Calculations on Si substituting for Co at the coincidence interface of B20 CoSi(001) with two sheets of graphene (0.77 nm² per antisite atom, surface-cell ratio 4:15, rotation angle 15°, 0.8% and -3% strain applied to graphene) with r2SCAN+rVV10 (remark: not checked against measurements; an idealized interface, with no sites tried inside the graphene; r2SCAN probably overstates its magnetism; may not be fully relaxed; the host has moments that may be an artifact; the interface was relaxed in a higher electronic state) yield a ΔE_seg^s, bulk CoSi substitutional site → CoSi fracture surface, antisite atom (negative if segregation is favored) of -2.13 eV.